| formula | symmetry | theory | result |
|---|---|---|---|
| W15CrRh48 | Fmm2 | DFT (r2SCAN) | largest atomic moment 2.84 μB; magnetisation 0.00 T; size of the spin polarisation at Fermi level 0.00 %; lead of parallel spins over the best other order -6 meV per magnetic atom |
| Co4Fe2GaSi | P4/mmm | DFT (r2SCAN) | largest atomic moment 3.07 μB; magnetisation 1.42 T; size of the spin polarisation at Fermi level 74 %; lead of parallel spins over the best other order 132 meV per magnetic atom |
| MnMoV4 | P4/mmm | r2SCAN+rVV10 | largest atomic moment 1.94 μB; magnetisation 0.00 T; size of the spin polarisation at Fermi level 0.00 % |
| B16Co7O32Sr | C2 | r2SCAN+U | largest atomic moment 2.66 μB; magnetisation 0.08 T; lead of parallel spins over the best other order -3.4 meV per magnetic atom |